Calculated properties

Within r2SCAN+rVV10, β-Ga2O3(010) prehydroxylated to 5.8 terminal and 5.8 bridging OH per nm² and then modified by exchanging 2.9 OH per nm² for Cl (cell area 1.37 nm²) is found to have a shift of the vacuum level from the unmodified surface, relative to the potential deep in the slab of 0.94 eV. OH-terminated a-SiO2 with 1.4 HF/nm² adsorbed (rearranged structure) (cell area 1.45 nm²) was studied in r2SCAN+rVV10 (remark: a rebuilt layer, which a real surface needn't reach; one patch of a glass that a learned potential made), where its shift of the vacuum level from the unmodified surface, relative to the potential deep in the slab equals 0.24 eV. the initially clean α-Al2O3(0001) surface after adsorption of 5.1 HBr molecules per nm² (cell area 1.37 nm²) was studied in HSE06//r2SCAN+rVV10, where its shift of the vacuum level from the unmodified surface, relative to the potential deep in the slab equals 2.39 eV. (2×1) Si(100) with H on every dimer atom, one each, after 1.7 nm⁻² of the H is displaced by I (cell area 1.18 nm²) was studied in HSE06//r2SCAN+rVV10 (remark: r2SCAN+rVV10 missed its lab check on level shifts), where its shift of the vacuum level from the unmodified surface, relative to the potential deep in the slab equals 0.38 eV.